Calculated properties

Compound  Space group  Case  Theory  Seebeck coefficient at 300 K (doping 1e+18 per cm³) [μV/K]  Seebeck coefficient at 300 K (doping 1e+19 per cm³) [μV/K]  Seebeck coefficient at 300 K (doping 1e+20 per cm³) [μV/K]  Seebeck coefficient at 300 K (doping 1e+21 per cm³) [μV/K]
rhombohedral potassium metaniobate  R3m, no. 160  mobile electrons  HSE06 with spin–orbit coupling  -577  -380  -201  -85